DFT results

r2SCAN+U run on monoclinic calcium manganese aluminum oxide Ca4Mn3AlO10 in Pm, #6 finished: number of electrons in occupied 3d states per Mn atom = 4.9, mean energy of the filled manganese 3d states measured from the valence band edge = -3.86 eV, number of electrons in occupied 3p states per Al atom = 0.7, mean energy of the filled aluminum 3p states measured from the valence band edge = -3.87 eV, number of electrons in occupied 2p states per O atom = 5.2, mean energy of the filled oxygen 2p states measured from the valence band edge = -3.09 eV
r2SCAN+U run on monoclinic Lu2CuB4O10 in P21/c, #14 finished: number of electrons in occupied 5d states per Lu atom = 1.2, mean energy of the filled lutetium 5d states measured from the valence band edge = -3.42 eV, number of electrons in occupied 4f states per Lu atom = 14, mean energy of the filled lutetium 4f states measured from the valence band edge = -2.07 eV, number of electrons in occupied 3d states per Cu atom = 9.2, mean energy of the filled copper 3d states measured from the valence band edge = -3.40 eV